DFT results

RPBE on r2SCAN+rVV10 geometries run on one Au atom on free-standing pristine monolayer 1H-WSe2, at 6% biaxial tension (remark: the same calculation in r2SCAN+rVV10 missed its lab check) finished: E_sheet + E_free atom − E_sheet+atom at the most stable site = 0.28 eV, saddle-point energy for passing through, measured from the free-atom limit = 1.69 eV
RPBE on rev-vdW-DF2 geometries run on one Ru atom on free-standing monolayer 1H-NbS2 with two S vacancies, one in each face and as close as they can be (remark: the same calculation in r2SCAN+rVV10 missed its lab check) finished: E_sheet + E_free atom − E_sheet+atom at the most stable site = 5.80 eV, saddle-point energy for passing through, measured from the free-atom limit = -3.69 eV, energy at the most stable site relative to an adatom on the pristine sheet = -1.51 eV, ΔE_TS for passing through the sheet (ref. adatom on pristine sheet) = 0.60 eV
r2SCAN+rVV10 run on single Fe atom on freestanding 1H-MoS2 monolayer with two adjacent S vacancies in the top S layer (remark: this method missed its lab check) finished: E_sheet + E_free atom − E_sheet+atom at the most stable site = 3.98 eV, saddle-point energy for passing through, measured from the free-atom limit = -0.85 eV, energy at the most stable site relative to bulk Fe = 0.91 eV, transition-state energy for passing through the sheet, relative to bulk Fe = 4.04 eV, energy at the most stable site relative to an adatom on the pristine sheet = -1.90 eV, ΔE_TS for passing through the sheet (ref. adatom on pristine sheet) = 1.23 eV
PBEsol on rescaled r2SCAN geometries run on cubic Ir [Fm-3m], interstitial-substitutional H-O pair, with O replacing Ir and displaced from the ideal lattice site,, supercell: 108 sites, separation: 2.38 Å, shared host neighbors: none, Ir neighbors: 3 for H, 3 for O (remark: not checked against measurements; may include binding to the vacancy beside O) finished: binding energy (positive for attraction) = 0.918 eV
RPBE on r2SCAN+rVV10 geometries run on one Al atom on free-standing pristine monolayer h-BN (remark: the same calculation in r2SCAN+rVV10 missed its lab check) finished: E_sheet + E_free atom − E_sheet+atom at the most stable site = -0.04 eV, saddle-point energy for passing through, measured from the free-atom limit = 5.32 eV
rev-vdW-DF2 on r2SCAN+rVV10 geometries run on one Ta atom on defect-free freestanding single-layer 1T-PtS2 (remark: the same calculation in r2SCAN+rVV10 missed its lab check; may not be converged) finished: E_sheet + E_free atom − E_sheet+atom at the most stable site = 7.90 eV, saddle-point energy for passing through, measured from the free-atom limit = -5.15 eV
RPBE on r2SCAN+rVV10 geometries run on single K atom on suspended single-layer 1T-PtS2 with one V_S in the top face (remark: the same calculation in r2SCAN+rVV10 missed its lab check) finished: E_sheet + E_free atom − E_sheet+atom at the most stable site = 2.40 eV, saddle-point energy for passing through, measured from the free-atom limit = 2.74 eV, energy at the most stable site relative to an adatom on the pristine sheet = -0.74 eV, ΔE_TS for passing through the sheet (ref. adatom on pristine sheet) = 4.39 eV
RPBE on r2SCAN+rVV10 geometries run on isolated Sn atom on free-standing monolayer h-BN with a tetravacancy (one N and its 3 neighbours removed) whose 6 rim sites are occupied by O (remark: the same calculation in r2SCAN+rVV10 missed its lab check) finished: E_sheet + E_free atom − E_sheet+atom at the most stable site = 0.06 eV, saddle-point energy for passing through, measured from the free-atom limit = 1.54 eV, energy at the most stable site relative to an adatom on the pristine sheet = -0.02 eV, ΔE_TS for passing through the sheet (ref. adatom on pristine sheet) = 1.59 eV
r2SCAN+rVV10 run on one Ga adatom on free-standing graphene with an alternating N,O rim-substituted divacancy (4 substituted sites) (remark: this method missed its lab check) finished: E_sheet + E_free atom − E_sheet+atom at the most stable site = 2.74 eV, saddle-point energy for passing through, measured from the free-atom limit = -0.97 eV, energy at the most stable site relative to bulk Ga = 0.29 eV, transition-state energy for passing through the sheet, relative to bulk Ga = 2.06 eV, energy at the most stable site relative to an adatom on the pristine sheet = -1.76 eV, ΔE_TS for passing through the sheet (ref. adatom on pristine sheet) = 0.01 eV
rev-vdW-DF2 on r2SCAN+rVV10 geometries run on Cr adatom on free-standing single-layer 1H-MoS2 with a 21.8° tilt boundary of 5- and 7-fold rings containing S-S bonds (remark: the same calculation in r2SCAN+rVV10 missed its lab check) finished: E_sheet + E_free atom − E_sheet+atom at the most stable site = 5.02 eV, saddle-point energy for passing through, measured from the free-atom limit = -3.54 eV, energy at the most stable site relative to an adatom on the pristine sheet = -3.64 eV, ΔE_TS for passing through the sheet (ref. adatom on pristine sheet) = -2.15 eV
RPBE on r2SCAN+rVV10 geometries run on In single atom on free-standing 1H-phase MoS2 monolayer with one Nb dopant occupying one Mo site (remark: the same calculation in r2SCAN+rVV10 missed its lab check) finished: E_sheet + E_free atom − E_sheet+atom at the most stable site = 2.62 eV, saddle-point energy for passing through, measured from the free-atom limit = 5.79 eV, energy at the most stable site relative to an adatom on the pristine sheet = -1.95 eV, ΔE_TS for passing through the sheet (ref. adatom on pristine sheet) = 6.46 eV
rev-vdW-DF2 on r2SCAN+rVV10 geometries run on one iron atom on an unsupported 1H-MoSe2 monolayer with a pair of selenium vacancies stacked directly above one another in the two faces (remark: the same calculation in r2SCAN+rVV10 missed its lab check) finished: E_sheet + E_free atom − E_sheet+atom at the most stable site = 3.63 eV, saddle-point energy for passing through, measured from the free-atom limit = -2.36 eV, energy at the most stable site relative to an adatom on the pristine sheet = -1.78 eV, ΔE_TS for passing through the sheet (ref. adatom on pristine sheet) = -0.50 eV
RPBE on r2SCAN+rVV10 geometries run on one In atom on free-standing pristine monolayer 1H-WSe2 (remark: the same calculation in r2SCAN+rVV10 missed its lab check) finished: E_sheet + E_free atom − E_sheet+atom at the most stable site = 0.10 eV, saddle-point energy for passing through, measured from the free-atom limit = 5.71 eV
r2SCAN+rVV10 on rev-vdW-DF2 geometries run on one molybdenum atom on an unsupported 1H-TaS2 monolayer with a pair of sulfur vacancies stacked directly above one another in the two faces (remark: this method missed its lab check; noisy, as this method makes the sheet falsely magnetic) finished: E_sheet + E_free atom − E_sheet+atom at the most stable site = 4.92 eV, saddle-point energy for passing through, measured from the free-atom limit = -2.36 eV, energy at the most stable site relative to an adatom on the pristine sheet = -1.10 eV, ΔE_TS for passing through the sheet (ref. adatom on pristine sheet) = 1.45 eV
HSE06+rVV10 on r2SCAN+rVV10 geometries run on lone copper adatom on suspended monolayer graphene with a subnanometre one-ring pore (six C atoms removed) whose 6 edge atoms are each capped by one hydrogen atom (remark: the same calculation in r2SCAN+rVV10 missed its lab check) finished: E_sheet + E_free atom − E_sheet+atom at the most stable site = 0.56 eV, energy at the most stable site relative to an adatom on the pristine sheet = -0.31 eV
r2SCAN+rVV10 run on one Rh atom on free-standing pristine graphene, at 4% biaxial tension (remark: this method missed its lab check) finished: E_sheet + E_free atom − E_sheet+atom at the most stable site = 1.82 eV, saddle-point energy for passing through, measured from the free-atom limit = 4.73 eV, energy at the most stable site relative to bulk Rh = 3.97 eV, transition-state energy for passing through the sheet, relative to bulk Rh = 10.51 eV
RPBE on r2SCAN+rVV10 geometries run on one Nb adatom on free-standing graphene with a H-saturated four-atom hole (one C and its three neighbours removed), one H per each of 6 edge atoms (remark: the same calculation in r2SCAN+rVV10 missed its lab check; a lower state that displaces an atom of the sheet isn't counted) finished: E_sheet + E_free atom − E_sheet+atom at the most stable site = 2.55 eV, energy at the most stable site relative to an adatom on the pristine sheet = -1.82 eV
r2SCAN meta-GGA run on Al [Fm-3m], Mn-Mn pair (Mn on Al's site), 108-site supercell (remark: this method missed its lab check on indium's pairs in Cu and Ag; may not be converged with the k-mesh) finished: maximum binding energy among the configurations examined (attraction positive) = 0.051 eV
r2SCAN+rVV10 run on K single atom on free-standing 1L h-BN with a four-atom vacancy cluster (one N plus three neighbours) terminated by 6 H, one per rim atom (remark: this method missed its lab check) finished: E_sheet + E_free atom − E_sheet+atom at the most stable site = 0.27 eV, saddle-point energy for passing through, measured from the free-atom limit = 1.35 eV, energy at the most stable site relative to bulk K = 0.65 eV, transition-state energy for passing through the sheet, relative to bulk K = 2.27 eV, energy at the most stable site relative to an adatom on the pristine sheet = -0.08 eV, ΔE_TS for passing through the sheet (ref. adatom on pristine sheet) = 1.54 eV
HSE06+rVV10 on r2SCAN+rVV10 geometries run on one Sn atom on free-standing monolayer 1H-WS2 with two neighbouring empty S columns (remark: the same calculation in r2SCAN+rVV10 missed its lab check; a lower state that displaces an atom of the sheet isn't counted) finished: E_sheet + E_free atom − E_sheet+atom at the most stable site = 3.73 eV, energy at the most stable site relative to an adatom on the pristine sheet = -2.75 eV
RPBE on r2SCAN+rVV10 geometries run on lone chromium (Cr) atom on free-standing pristine monolayer h-BN, lattice stretched 4% in both in-plane directions (remark: the same calculation in r2SCAN+rVV10 missed its lab check) finished: E_sheet + E_free atom − E_sheet+atom at the most stable site = -0.10 eV, saddle-point energy for passing through, measured from the free-atom limit = 4.87 eV
RPBE on r2SCAN+rVV10 geometries run on single Al adatom on freestanding graphene with a trivacancy (V3) (remark: the same calculation in r2SCAN+rVV10 missed its lab check) finished: E_sheet + E_free atom − E_sheet+atom at the most stable site = 5.06 eV, saddle-point energy for passing through, measured from the free-atom limit = -4.78 eV, energy at the most stable site relative to an adatom on the pristine sheet = -4.41 eV, ΔE_TS for passing through the sheet (ref. adatom on pristine sheet) = -4.13 eV
RPBE on rescaled r2SCAN geometries run on cubic Cu [Fm-3m], Al_Cu–Cl_Cu defect pair, separated by 5.10 Å in a supercell with 108 lattice sites, nominal site-to-site distance 5.05 Å, 1 host atom adjacent to both (remark: the same calculation in r2SCAN missed its lab check on indium's pairs in Cu and Ag) finished: binding energy (positive for attraction) = 0.021 eV
r2SCAN+rVV10 run on one K atom on free-standing pristine monolayer 1H-MoSe2 (remark: this method missed its lab check) finished: E_sheet + E_free atom − E_sheet+atom at the most stable site = 1.61 eV, saddle-point energy for passing through, measured from the free-atom limit = 6.39 eV, energy at the most stable site relative to bulk K = -0.69 eV, transition-state energy for passing through the sheet, relative to bulk K = 7.31 eV